When SnSeO (space group P31, No. 144) (-0.5% biaxial strain in the (0001) plane) is calculated with DFT-r2SCAN, the electron effective mass m* is 0.28 mₑ.

When C18H12N4 (space group P-1, No. 2) is calculated with vdW-DF2, the electron effective mass m* is 1.75 mₑ.

When SrBiPO6 (space group P312, No. 149) is calculated with DFT-r2SCAN, the electron effective mass m* is 0.49 mₑ.

When Bi2Se3 (space group P31c, No. 159) (-1% biaxial strain in the (10-10) plane) is calculated with DFT-r2SCAN, the electron effective mass m* is 0.24 mₑ. When unstrained Bi2Se3 (R-3m) is measured, the electron mass is 0.16 m_e (density-of-states, from transport, extrapolated to band edge).